* substitutional Gd on the Al site at the 180° domain wall lying in the (21$\bar{3}$0) plane of wurtzite AlN, IDB* wall with one kink per 2.5 unit cells, moving by kink propagation, q = 0, wall area per defect 82 Å²: r2SCAN+rVV10 (remark: not checked against measurements) barrier for the wall to step through the defect (easier direction) 0.791 eV, barrier for the wall to step through the defect (harder direction) 0.830 eV, highest overall climb for the wall to pass the defect (easier direction) 1.174 eV, highest overall climb for the wall to pass the defect (harder direction) 1.202 eV, barrier for the same area of wall without the defect 1.025 eV
* CHCC* + O* → CCC* + OH* step on the (111) surface of Mo: r2SCAN+rVV10//rev-vdW-DF2 (remark: not checked against measurements) reaction energy (each species adsorbed separately) 1.19 eV
* TS2 of Si-N scission by H$_3$PO$_4$(aq) (silicon nitride modeled as the cluster Si(NH$_2$)$_2$(OH)-N(SiH$_3$)$_2$), 3 further explicit waters, etchant at 1 mol/L, associative path; at this point: H transfer: ωB97M-V/SMD//B3LYP-D4 Si-N Wiberg bond order (bond to the leaving group) 0.56, intrinsic atomic orbital charge on the central Si 1.75 e, intrinsic atomic orbital charge on the leaving N -1.22 e
* In-Ga-Zn oxide (amorphous, 10:1:1 metal atomic ratio), In atom (bonded to 6 O; 2.61 Å from the defect) at interstitial H (charge -1; as a hydroxyl; nearest metals Zn at 2.5 Å, In at 2.6 Å, In at 2.6 Å, In at 3.0 Å and In at 3.3 Å): LAK on r2SCAN geometries (remark: such values missed their lab check, which had only other elements; a learned potential made the glass; it may ionize in a larger cell; metals trap two of the electrons, and in HSE06 such forms are almost never as stable as charge +1) quadrupole coupling C_Q of ¹¹⁵In -145 MHz
* TaF$_5$ + SiHCl$_3$ → Ta(SiCl$_3$)F$_4$ + HF (silylation, gas phase): PW6B95-D3(BJ)//ωB97X-D3(BJ) (remark: not checked against measurements) reaction enthalpy at 298 K 171.1 kJ/mol
* hydroxylated m-HfO$_2$($\bar{1}$11) with terminal and bridging OH coverages of 2.3 and 2.3 nm⁻², Hf atom (in C11H13Hf; bonded to 11 C, and to O of the surface) of the adsorbed product of the step O-H* + HfCp2Me2 → O-Hf(C5H5)2Me* + CH4, surface coverage 0.76 nm⁻²: r2SCAN on r2SCAN+rVV10 geometries (remark: the product may have lower forms) Bader charge of Hf (ground state) 2.22 e, Bader charge of Hf (with the core hole, counting its charge) 2.14 e, adsorbate's gain of Bader electrons with the core hole (which overstates the charge transfer) 0.25
* gas-phase dissociation CoCp(CO)(NH3)⁻ (in loosely held pieces) → CoCp(CO)⁻ + NH3: ωB97M-V//ωB97X-D3(BJ) (remark: not checked against measurements; spin-contaminated) dissociation energy at 0 K 0.25 eV
* clean (0001) surface of ruthenium, reaction [C5HF6O2]* + Ru(EtCp)2 → EtCp* + [C5HF6O2]Ru(EtCp)* (Ru(EtCp)2 = bis(ethylcyclopentadienyl)ruthenium) at a full inhibitor layer of hexafluoroacetylacetone (enol) (bound by Hhfac → C5HO2F6* + ½ H2; 2.5 per nm²), 10 Pa gas pressure, 1.57 nm² cell: transition-state theory on optB88-vdW//r2SCAN+rVV10 (remark: not checked against measurements; from a constrained structure, not a true saddle; its electronic state is in doubt; the final products' energy is unknown; with estimated vibrations) log10 of the net rate per site in s⁻¹, ignoring competing reactions (150 °C) -61.3, log10 of the net rate per site in s⁻¹, ignoring competing reactions (250 °C) -49.9, log10 of the net rate per site in s⁻¹, ignoring competing reactions (350 °C) -42.1
* Si$_{28}$B$_6$P$_4$O$_{75}$ glass (a borophosphosilicate with Si, B and P in the atomic proportions 14:3:2), reaction P-O + H2O → P-OH + H-O of one molecule with one P-O bond, at one 1.58 Å bond selected for low product energy, attacked P coordinated by 4 O, leaving O by 1 P and 1 Si, P–O–Si angle 122°: r2SCAN on r2SCAN+rVV10 geometries (remark: the same calculation in r2SCAN+rVV10 missed its lab check on reaction energies; the glass is a bond-switching model; other bonds change too) reaction energy (from the free gas and the empty glass, negative if favourable) -0.59 eV
* wurtzite aluminum nitride, N interstitial adjacent to H at an interstitial site, charge -1, spin 1/2, about Cs symmetry, nucleus: N with 1 H at 1.01 Å and 3 Al at 1.78 to 1.95 Å, part of the defect, 2.0 Å from the atom with the most spin: r2SCAN on HSE06 geometries (remark: this charge is never the stable one; in a test radical the isotropic part was over 25% off the all-electron value) isotropic ¹⁴N hyperfine coupling a 111 MHz, axial ¹⁴N hyperfine coupling b (A∥ = a + 2b) 9.09 MHz
* H–Co pair (neutral atoms, isolated), lowest-energy state found, classical scattering from the repulsive branch, as a function of c.m. collision energy: scalar-relativistic CCSD(T) (remark: not checked against measurements; less sure, as one determinant describes the pair poorly) momentum-transfer cross section (at 100 eV) 0.724 Å², momentum-transfer cross section (at 300 eV) 0.344 Å², momentum-transfer cross section (at 1000 eV) 0.122 Å², momentum-transfer cross section (at 3000 eV) 0.0358 Å²
* Nb$_3$S$_4$ (P6$_3$/m), DFT-r2SCAN optimised crystal structure: HSE06 product ρλ of resistivity and mean free path (constant mean free path, along a) 177 ×10⁻¹⁶ Ω m², product ρλ of resistivity and mean free path (constant mean free path, along c) 18.6 ×10⁻¹⁶ Ω m², product ρλ of resistivity and mean free path (constant mean free path, from the conductivity's mean over directions) 46.1 ×10⁻¹⁶ Ω m²
* W (tungsten) (Im$\bar{3}$m), free-standing (110) slab, 2.92 nm thick,, 13 monolayers, 300 K, transport along [001]: RPBE on rescaled r2SCAN geometries (remark: not checked against measurements) ballistic conductance per width 37.7 G₀/nm, ballistic conductance per cross-sectional area 0.994 ×10¹⁵ S/m², ratio to the bulk's ballistic conductance per area 1.10, ratio to the bulk's conductivity (at the same constant relaxation time) 0.965
* single hydrogen atom at an oxygen vacancy site in amorphous In-Ga-Zn oxide, cation ratio In:Ga:Zn = 1:3:6, site mean: HSE06 + transition-state theory with r2SCAN prefactors (remark: a learned potential made the glass; not checked against measurements) log10 of the lowest-barrier hop's rate per second (charge +1, from H on metal to a hydroxyl, at 100 °C) -2.8, log10 of the lowest-barrier hop's rate per second (charge +1, from H on metal to a hydroxyl, at 250 °C) 1.7, log10 of the lowest-barrier hop's rate per second (charge +1, from H on metal to a hydroxyl, at 400 °C) 4.2
* a-Al$_2$O$_3$ functionalized with OH at 7.2 groups/nm², N atom (in C10H31N5Ta; bonded to H, 2 C and Ta; donating an H bond to O) of reacted Ta(NMe2)5 (turned into C10H31N5Ta (with H from the slab, on O)), surface coverage 0.45 nm⁻²: PBEsol ΔSCF on r2SCAN+rVV10 geometries (remark: not checked against measurements; one small patch, and a learned potential made the glass; the surface is metastable, as it has a lower form; other products may be lower) core-level N 1s binding-energy shift (relative to N bonded to 2 C and Ta in gaseous Ta(NMe2)5, the mean over its unlike such atoms) 1.52 eV
* Si(100)-(2×1), with one H on each dimer atom, reaction [C4H9O3P]H* + Hf(NMe2)4 → [C4H9O3P]Hf(NMe2)3* + HNMe2 (Hf(NMe2)4 = tetrakis(dimethylamido)hafnium) at a full inhibitor layer of butylphosphonic acid (bound by BuPO3H2 + H* → PC4H10O3* + H2; 5.1 per nm²), 1.18 nm² cell: r2SCAN+rVV10 (remark: not checked against measurements; from a constrained structure, not a true saddle) transition-state energy (relative to the separated reactants) 3.43 eV, activation barrier (from the adsorbed state) 4.17 eV
* diamond (carbon), substitutional O impurity adjacent to a substitutional Ge impurity, ground-state configuration in each charge state: DD-r2SCAN lowest principal value of the elastic dipole (positive if it expands the crystal) (charge +1, Fermi level at the valence band top) 23.2 eV, middle principal value of the elastic dipole (positive if it expands the crystal) (charge +1, Fermi level at the valence band top) 34.0 eV, highest principal value of the elastic dipole (positive if it expands the crystal) (charge +1, Fermi level at the valence band top) 56.0 eV
* gaseous CoH2F⁺, rearranged, cation of: fluorodihydridocobalt: ωB97M-V//ωB97X-D3(BJ) ground-state spin multiplicity 4
* amorphous InGaZnO4 (cooled at 270 K/ps), O atom (bonded to 2 In and 1 Ga at 1.82 to 2.18 Å) (the lower in coupling of 2 such), defect-free, quenched sample 3: r2SCAN (remark: such values missed their lab check; a learned potential made the glass) quadrupole coupling C_Q of ¹⁷O 4.54 MHz, field-gradient asymmetry η 0.27
* the gas-phase dissociative electron attachment e⁻ + MeCH=NH → CH2CHNH⁻ + H, parent molecule: ethanimine: PBE0-D3(BJ)//ωB97X-D3(BJ) (remark: not checked against measurements) thermochemical threshold energy at 0 K 2.65 eV
* β-silicon nitride (P6$_3$/m), Si-site Ge, charge -1, spin 1/2, about Cs symmetry, nucleus: Si with 4 N at 1.70 to 1.75 Å, 3.15 Å from the atom with the most spin: HSE06 (remark: this charge is never the stable one) net spin on the atom (in its Voronoi cell) 0.008 electrons, net s spin on the atom (in its PAW sphere) 0.002 electrons, net p spin on the atom (in its PAW sphere) 0.003 electrons, net d spin on the atom (in its PAW sphere) 0.001 electrons
* amorphous SiO2 with 4.1 OH per nm², reaction O-H* + MoO2Cl2 → O-MoO2Cl* + HCl at a full inhibitor layer of methanesulfonic acid (bound by MeSO3H + OH* → CH3SO3* + H2O; 3.4 per nm²), 1.45 nm² cell, gas at 10 Pa: transition-state theory on ωB97M-V//r2SCAN+rVV10 (remark: not checked against measurements; one patch of a glass that a learned potential made; the slab has a lower form; with estimated vibrations) log10 of the rate constant of the reaction from the adsorbed state in s⁻¹ (400 °C) -3.4
* the gas-phase reaction SnH2I2 → SnHI2 + H: a collision-limit estimate on ωB97M(2)//PBE0-D3(BJ) (remark: not checked against measurements) log10 of an upper bound on the high-pressure rate constant in s⁻¹ (200 °C) -15.1, log10 of an upper bound on the high-pressure rate constant in s⁻¹ (300 °C) -9.5, log10 of an upper bound on the high-pressure rate constant in s⁻¹ (400 °C) -5.6
* Nb–Te pair (neutral atoms, isolated), lowest state found, referenced to the free atoms: scalar-relativistic CCSD(T) (remark: not checked against measurements) interaction energy (1.4 Å apart) 52.78 eV, interaction energy (1.5 Å apart) 34.62 eV, interaction energy (1.6 Å apart) 22.08 eV, interaction energy (1.8 Å apart) 6.987 eV, interaction energy (2 Å apart) -0.017 eV, interaction energy (2.2 Å apart) -2.969 eV